In3GaSe3S (P3m1), +1.5% biaxial strain in the (0001) plane; HSEsol; calculated bandgap energy: 0.76 eV